- tetragonal Rb2ZnGeTe4 in I-42m, no. 121: r2SCAN meta-GGA D_calc 4.90 g/cm³, decomposition energy (negative if stable) 6 meV per atom, atomization energy per atom 2.72 eV per atom
- orthorhombic LaTe3 in Cmcm, no. 63, treated as non-magnetic: r2SCAN+rVV10 D_calc 6.70 g/cm³, atomization energy per atom 4.19 eV per atom, electronic density of states at the Fermi level N(EF) 0.197 per eV per atom; vs measured: LaTe3 (orthorhombic (pseudotetragonal), Cmcm): density 6.88 g/cm³
- LuAl3C3 in P63/mmc: r2SCAN meta-GGA D_calc 5.73 g/cm³, decomposition energy (negative if stable) -85 meV per atom, atomization energy per atom 5.89 eV per atom
- rhombohedral TlBS2 in R-3m, no. 166: r2SCAN meta-GGA D_calc 5.42 g/cm³, decomposition energy (negative if stable) -28 meV per atom, atomization energy per atom 4.08 eV per atom
- orthorhombic MnCo2Al8 in Cmmm, no. 65: r2SCAN meta-GGA D_calc 3.60 g/cm³, decomposition energy (negative if stable) 176 meV per atom, atomization energy per atom 3.93 eV per atom, electronic density of states at the Fermi level N(EF) 0.33 per eV per atom
- orthorhombic CoSO4 in Cmcm, no. 63: r2SCAN meta-GGA D_calc 3.87 g/cm³, atomization energy per atom 4.58 eV per atom; vs measured: density 3.86 g/cm³ (α, 298 K, crystallographic)
- cubic Pa2Ir6B in Fm-3m, no. 225: r2SCAN+rVV10 D_calc 19.17 g/cm³, decomposition energy (negative if stable) -10 meV per atom, atomization energy per atom 8.12 eV per atom, electronic density of states at the Fermi level N(EF) 0.46 per eV per atom
- SmPd2Si in Pnma: r2SCAN meta-GGA D_calc 8.99 g/cm³, decomposition energy (negative if stable) -15 meV per atom, electronic density of states at the Fermi level N(EF) 0.39 per eV per atom
- rhombohedral Th3AsN3 in R3m, no. 160: r2SCAN meta-GGA D_calc 9.85 g/cm³, decomposition energy (negative if stable) -6 meV per atom, atomization energy per atom 6.83 eV per atom
- hexagonal Mn3Ga9Si in P63/mmc, no. 194: r2SCAN meta-GGA D_calc 6.94 g/cm³, decomposition energy (negative if stable) 101 meV per atom, atomization energy per atom 3.13 eV per atom, electronic density of states at the Fermi level N(EF) 0.41 per eV per atom
- hexagonal DyPdZn in P-62m, no. 189: r2SCAN meta-GGA D_calc 9.61 g/cm³, decomposition energy (negative if stable) 12 meV per atom, electronic density of states at the Fermi level N(EF) 0.67 per eV per atom
- sigma-phase Ta11Al4: r2SCAN meta-GGA D_calc 13.45 g/cm³, decomposition energy (negative if stable) 42 meV per atom, atomization energy per atom 6.95 eV per atom, electronic density of states at the Fermi level N(EF) 0.89 per eV per atom
- tetragonal Er2Ni2In in P4/mbm, no. 127: r2SCAN meta-GGA D_calc 9.87 g/cm³, decomposition energy (negative if stable) 29 meV per atom, electronic density of states at the Fermi level N(EF) 0.56 per eV per atom
- tetragonal TiSi15S32 in I-4, no. 82: B3LYP D_calc 2.13 g/cm³, decomposition energy (negative if stable) 80 meV per atom
- monoclinic RhBiSb in P21/c, no. 14: r2SCAN meta-GGA D_calc 10.21 g/cm³, decomposition energy (negative if stable) -11 meV per atom, atomization energy per atom 3.80 eV per atom, electronic density of states at the Fermi level N(EF) 0.09 per eV per atom
- Al3TiN4 in Pm-3m: r2SCAN meta-GGA D_calc 4.42 g/cm³, decomposition energy (negative if stable) 293 meV per atom, atomization energy per atom 5.74 eV per atom, electronic density of states at the Fermi level N(EF) 0.17 per eV per atom